DFT results

## hydrogen interstitial in low-density a-InGaZnO4 with a density of 4.75 g cm⁻³
HISS results
remark: a learned potential made the glass; not checked against measurements; leaves out levels buried in the valence band; some of its traps are shallow in r2SCAN, and may ionise in a larger cell
standard deviation over sites of the filled Kohn-Sham defect level (charge -1, as a hydroxyl beside two trapped electrons): 0.52 eV